Calculated properties

cubic CsNbO3
functional: r²SCAN+rVV10
remark: without LO-TO splitting
highest optical phonon frequency at Γ: 417 cm⁻¹

beta-TeI [#12]
functional: r²SCAN+rVV10
remark: without LO-TO splitting
highest optical phonon frequency at Γ: 168 cm⁻¹